the first intermediate in the aqueous cleavage of the Ti-N bond of Ti(OH)3-NH2 (a cluster model of the oxidised surface of a nitride of Ti) by HF2⁻ (3 further explicit waters, etchant at 1 mol/L, a path on which the metal first binds the new group; at this point: with the bond whole and a new group other than water on the metal) was studied in ωB97M-V/SMD//B3LYP-D4, where its Ti-N Wiberg bond order (bond to the leaving group) equals 0.38, its intrinsic atomic orbital partial charge on the central titanium atom equals 1.43 e, its IAO-derived partial atomic charge on the N being displaced equals -0.80 e and its Wiberg bond order (WBO) of the new titanium–fluorine bond equals 0.56.
the intermediate in the aqueous cleavage of the Ti-N bond of Ti(OH)3-NHTi(OH)3 (a cluster model of the oxidised surface of a nitride of Ti) by H2PO4⁻ (3 further explicit waters, etchant at 1 mol/L, a path on which the metal first binds the new group; at this point: with the bond whole and a new group other than water on the metal) was studied in ωB97M-V/SMD//B3LYP-D4, where its Ti-N Wiberg bond order (bond to the leaving group) equals 0.47, its intrinsic atomic orbital partial charge on the central titanium atom equals 1.40 e and its IAO-derived partial atomic charge on the N being displaced equals -0.95 e.
Within ωB97M-V/SMD//B3LYP-D4, the intermediate in the aqueous cleavage of the Ti-N bond of Ti(OH)3-NHTi(OH)3 (a cluster model of the oxidised surface of a nitride of Ti) by H3PO4 (3 further explicit waters, etchant at 1 mol/L, a path on which the metal first binds the new group; at this point: with the bond whole and a new group other than water on the metal) is found to have a Ti-N Wiberg bond order (bond to the leaving group) of 0.47, an intrinsic atomic orbital partial charge on the central titanium atom of 1.42 e and an IAO-derived partial atomic charge on the N being displaced of -0.92 e.
Within ωB97M-V/SMD//B3LYP-D4, the transition state in the aqueous cleavage of the Ti-N bond of Ti(OOH)(OH)2-NHTi(OH)3 (a cluster model of titanium nitride in peroxide) by acid hydrolysis with H3O⁺ (3 further explicit waters, etchant at 1 mol/L, hydrolysis; at this point: Ti-N breaks) is found to have a Ti-N Wiberg bond order (bond to the leaving group) of 0.08, an intrinsic atomic orbital partial charge on the central titanium atom of 1.49 e and an IAO-derived partial atomic charge on the N being displaced of -0.88 e.
the first intermediate in the aqueous cleavage of the Ti-N bond of Ti(OH)3-NHTi(OH)3 (a cluster model of the oxidised surface of a nitride of Ti) by HO2⁻ (keeping its O-O bond) (3 further explicit waters, etchant at 1 mol/L, a path on which the metal first binds the new group; at this point: with the bond whole and a new group other than water on the metal) was studied in ωB97M-V/SMD//B3LYP-D4, where its Ti-N Wiberg bond order (bond to the leaving group) equals 0.44, its intrinsic atomic orbital partial charge on the central titanium atom equals 1.37 e and its IAO-derived partial atomic charge on the N being displaced equals -0.97 e.
Within ωB97M-V/SMD//B3LYP-D4, the intermediate in the aqueous cleavage of the Ti-N bond of Ti(NH2)3-NHTi(NH2)3 (a cluster model of a nitrogen-rich nitride of Ti) by HF2⁻ (3 further explicit waters, etchant at 1 mol/L, a path on which the metal first binds the new group; at this point: with the bond whole and a new group other than water on the metal) is found to have a Ti-N Wiberg bond order (bond to the leaving group) of 0.43, an intrinsic atomic orbital partial charge on the central titanium atom of 1.33 e and an IAO-derived partial atomic charge on the N being displaced of -0.95 e.
the third transition state in the aqueous cleavage of the Ti-N bond of Ti(OH)3-NHTi(OH)3 (a cluster model of the oxidised surface of a nitride of Ti) by HF2⁻ (3 further explicit waters, etchant at 1 mol/L, a path on which the metal first binds the new group; at this point: Ti-N breaks) was studied in ωB97M-V/SMD//B3LYP-D4, where its Ti-N Wiberg bond order (bond to the leaving group) equals 0.06, its intrinsic atomic orbital partial charge on the central titanium atom equals 1.50 e and its IAO-derived partial atomic charge on the N being displaced equals -0.93 e.
Within ωB97M-V/SMD//B3LYP-D4, the second transition state in the aqueous cleavage of the Ti-N bond of Ti(NH2)3-NHTi(NH2)3 (a cluster model of a nitrogen-rich nitride of Ti) by H2O2 (keeping its O-O bond) (3 further explicit waters, etchant at 1 mol/L, a path on which the metal first binds the new group; at this point: H transfer) is found to have a Ti-N Wiberg bond order (bond to the leaving group) of 0.47, an intrinsic atomic orbital partial charge on the central titanium atom of 1.35 e and an IAO-derived partial atomic charge on the N being displaced of -0.93 e.